Calculated properties

LAK ΔSCF on r2SCAN geometries gives a Ga atom (neighbours O at 1.83, 1.85 and 1.86 Å; H at 1.69 Å; nearest metal In at 2.97 Å; 1.69 Å from the defect) at an O vacancy holding two H (charge +2; as one H on metal and a hydroxyl; the missing O was bonded to 2 In, 1 Ga and 1 Zn; nearest metals Ga at 1.9 Å, In at 2.2 Å, In at 2.6 Å, Zn at 2.6 Å and Zn at 3.5 Å) in amorphous InGaZnO₄ with a low mass density of 4.75 g cm⁻³ (remark: not checked against measurements; a learned potential made the glass; without the cell's charged background, about 0.2 eV higher per unit of positive charge) a core-level Ga 2p binding-energy shift (relative to its element's mean in the defect-free film) of 0.47 eV.